Calculated properties

[DFT-HSE06] trigonal vanadium copper nickel phosphide V₁₈Cu₂NiP₃ (space group P3) (remark: doubtful: it includes the strain energy of another functional's geometry): mixing energy relative to V₆NiP and V₆CuP in the P3 structure = 0.591 meV atom⁻¹
[r2SCAN+rVV10] trigonal vanadium copper nickel phosphide V₁₈CuNi₂P₃ (space group P3) (remark: doubtful: it includes the strain energy of another functional's geometry): mixing energy relative to V₆NiP and V₆CuP in the P3 structure = -0.823 meV atom⁻¹